| Compound | Symmetry | System | Functional | Remark | Mean electron effective mass [m_e] | experiment |
|---|---|---|---|---|---|---|
| LaBa2SbO6 | #12 | - | WC | - | 0.53 | - |
| InBiS2Te | #44 | P = 2 GPa | DFT-PBE | doubtful | 0.88 | - |
| Ge3Si3N8 | #159 | +2% equibiaxial strain in (0001) | DFT-PBEsol | - | 0.35 | - |
| YLa5O9 | #146 | - | DFT-PBEsol | - | 1.25 | - |
| Li2TaNbO6 | R-3 | at 9 GPa | DFT-PBE | - | 0.65 | - |
| Na3TlF6 | Fm-3m | - | SCAN | - | 0.64 | - |
| HfGeZrTiO8 | #82 | - | DFT-PBEsol | - | 2.37 | - |
| alpha-Zn3P2 | P42/nmc | +1.6% biaxial strain in the (001) plane, other dimensions held | DFT-PBE | doubtful: the gap is so narrow that the bands may be inverted | 0.15 | - |
| SnHfZn2O6 | #146 | +0.8% equibiaxial strain in (10-10) | DFT-PBE | - | 0.29 | - |
| alpha-PbO2-type GeO2 | Pbcn | - | PBE+D3 | - | 0.18 | - |
| orthorhombic tridymite (SiO2) | #20 | under uniaxial strain of -1% in the [010] direction | DFT (LDA) | - | 0.64 | SiO2 (amorphous): electron mass 0.5 m_e (film, tunnelling effective mass, thermally grown thin oxide, Fowler-Nordheim tunnelling) |
| Bi2Te3 | #166 | - | PBE+D3(BJ) | doubtful: the gap is so narrow that the bands may be inverted | 0.08 | electron mass 0.58 m_e (tetradymite, density-of-states) |